Computed values

bixbyite Y2O3, Si–Si defect pair (SiY–SiY), charge +1, spin 1/2, on the Y site with 6 O at a mean 2.28 Å and the Y site with 6 O at a mean 2.28 Å, about C1 symmetry, nucleus: Y with 6 O at 2.25 to 2.81 Å, 3.82 Å from the atom with the most spin by HSE06 (remark: hardly checked against measurements for such a metal; this charge is never the stable one; the orbital term is left out, and may be large; the isotropic part lacks core polarization) → ⁸⁹Y isotropic hyperfine coupling constant -65.7 MHz, ⁸⁹Y dipolar hyperfine coupling constant T (A∥ = A_iso + 2T) -5.26 MHz